First-principles data

Sr2SeO5 [I4mm]
functional: DFT-r2SCAN
remark: has imaginary modes
min. phonon freq. (imag. as negative): -34 cm^-1
maximum phonon wavenumber: 881 cm^-1
maximum ωLO(Γ): 881 cm^-1

Na5Fe3F14 [P21/c]
functional: r2SCAN+U
remark: has imaginary modes
min. phonon freq. (imag. as negative): -48 cm^-1
maximum phonon wavenumber: 625 cm^-1
maximum ωLO(Γ): 624 cm^-1

Ba2IrF8 [C2/m]
functional: DFT-r2SCAN
remark: has imaginary modes
min. phonon freq. (imag. as negative): -646 cm^-1
maximum phonon wavenumber: 644 cm^-1
maximum ωLO(Γ): 643 cm^-1

GaTi4S8 [F-43m]
functional: DFT-r2SCAN
remark: has imaginary modes
min. phonon freq. (imag. as negative): -59 cm^-1
maximum phonon wavenumber: 396 cm^-1

ordered BaMg0.5Zn0.5As2 [I-4m2]
functional: r2SCAN+rVV10
remark: has imaginary modes
min. phonon freq. (imag. as negative): -265 cm^-1

GaP2O6F [C2/c]
functional: DFT-r2SCAN
remark: has imaginary modes
min. phonon freq. (imag. as negative): -176 cm^-1
maximum phonon wavenumber: 1408 cm^-1
maximum ωLO(Γ): 1398 cm^-1

K2TeBr6 [P4/mnc]
functional: r2SCAN+rVV10
remark: has imaginary modes
min. phonon freq. (imag. as negative): -21 cm^-1
maximum phonon wavenumber: 225 cm^-1
maximum ωLO(Γ): 225 cm^-1

perovskite KVF3 [Pm-3m]
functional: r2SCAN+U
remark: has imaginary modes
min. phonon freq. (imag. as negative): -34 cm^-1
maximum phonon wavenumber: 563 cm^-1
maximum ωLO(Γ): 563 cm^-1

Ag3Ga(PO4)2 [C2/m]
functional: DFT-r2SCAN
remark: has imaginary modes
min. phonon freq. (imag. as negative): -90 cm^-1
maximum phonon wavenumber: 1187 cm^-1
maximum ωLO(Γ): 1187 cm^-1

RbNbB2O6 [Pmn21]
functional: DFT-r2SCAN
remark: has imaginary modes
min. phonon freq. (imag. as negative): -42 cm^-1
maximum phonon wavenumber: 1529 cm^-1
maximum ωLO(Γ): 1529 cm^-1

Ba3AgPdO6 [R-3c]
functional: DFT-r2SCAN
remark: has imaginary modes
min. phonon freq. (imag. as negative): -169 cm^-1

BaSrZrSnO6 [F-43m]
functional: DFT-r2SCAN
remark: has imaginary modes
min. phonon freq. (imag. as negative): -112 cm^-1
maximum phonon wavenumber: 807 cm^-1

AgAuGa2Se4 [I-4]
functional: r2SCAN+rVV10
remark: has imaginary modes
min. phonon freq. (imag. as negative): -21 cm^-1

RbSbB2O6 [Pmn21]
functional: DFT-r2SCAN
remark: has imaginary modes
min. phonon freq. (imag. as negative): -108 cm^-1
maximum phonon wavenumber: 1510 cm^-1
maximum ωLO(Γ): 1510 cm^-1

Nb2Te3O11 [P21212]
functional: DFT-r2SCAN
remark: has imaginary modes
min. phonon freq. (imag. as negative): -44 cm^-1
maximum phonon wavenumber: 961 cm^-1
maximum ωLO(Γ): 952 cm^-1

NbTe4 [P4/mcc]
functional: r2SCAN+rVV10
remark: has imaginary modes
min. phonon freq. (imag. as negative): -71 cm^-1
maximum phonon wavenumber: 229 cm^-1

La10Si8O3 [P6/mmm]
functional: DFT-r2SCAN
remark: has imaginary modes
min. phonon freq. (imag. as negative): -80 cm^-1
maximum phonon wavenumber: 519 cm^-1

Gd2Ge2O7 [C2/m]
functional: DFT-r2SCAN
remark: has imaginary modes
min. phonon freq. (imag. as negative): -59 cm^-1
maximum phonon wavenumber: 983 cm^-1
maximum ωLO(Γ): 983 cm^-1

Ca3Hf3WN8 [R-3m]
functional: DFT-r2SCAN
remark: has imaginary modes
min. phonon freq. (imag. as negative): -143 cm^-1
maximum phonon wavenumber: 703 cm^-1

hematophanite (Pb4Fe3O8Cl)
functional: r2SCAN+U
remark: has imaginary modes
min. phonon freq. (imag. as negative): -188 cm^-1
maximum phonon wavenumber: 729 cm^-1

NbN [Fm-3m]
functional: DFT-r2SCAN
remark: has imaginary modes
min. phonon freq. (imag. as negative): -329 cm^-1
maximum phonon wavenumber: 574 cm^-1

Sb3TeS6 [P21/m]
functional: r2SCAN+rVV10
remark: has imaginary modes
min. phonon freq. (imag. as negative): -118 cm^-1
maximum phonon wavenumber: 354 cm^-1

CuP3O9 [Cc]
functional: DFT-r2SCAN
remark: has imaginary modes
min. phonon freq. (imag. as negative): -36 cm^-1

Ba3VO5 [P4/ncc]
functional: r2SCAN+U
remark: has imaginary modes
min. phonon freq. (imag. as negative): -51 cm^-1
maximum phonon wavenumber: 813 cm^-1